Calculated properties

| Formula | Symmetry | System | Method | Remark | Energy relative to the Imm2 ordering with 20% unlike pairs [meV atom⁻¹] |
|---|---|---|---|---|---|
| Al5PAs3Sb | C222 | 40% unlike-species pairs, C2 ordering | HSE06 | doubtful: a label or description may not fit the structure that was computed | 1.832 |